Calculations on Ba1 Cl1 F1 in No. 187 with HSE06 hybrid DFT yield a calculated lowest direct bandgap of 6.265 eV.
Experimentally, AgCl (Fm-3m) has a smallest direct gap of 5.15 eV. With HSE06 hybrid DFT, we obtain for AgCl in P63/mmc a calculated lowest direct bandgap of 2.924 eV.
With OFR2, we obtain for Al1 As1 B3 P3 in No. 38 (remark: doubtful: the gap is so narrow that the bands may be crossed or inverted) a calculated lowest direct bandgap of 0.334 eV.
Experimentally, unstrained In2O3 (cubic, Ia-3) has a band gap of 2.8 eV. With HSE06 hybrid DFT, we obtain for bixbyite In2O3 in Ia-3 (+1.5% biaxial strain in the (111) plane) a calculated lowest direct bandgap of 2.500 eV.
With HSE06 hybrid DFT, we obtain for Al1 As3 Ga3 P1 in No. 160 (under an applied pressure of 2 GPa) a calculated lowest direct bandgap of 2.013 eV.
With HSE06 hybrid DFT, we obtain for Cd1 Cl6 In2 Pb1 in No. 146 a calculated lowest direct bandgap of 3.678 eV.
Calculations on Sc3BiSeTe5 in Cm (+2% biaxial strain in the (100) plane) with M05-2X yield a calculated lowest direct bandgap of 3.569 eV.
Calculations on Cl6 Cs2 Sn1 Sr1 in No. 225 with MS2 yield a calculated lowest direct bandgap of 3.813 eV.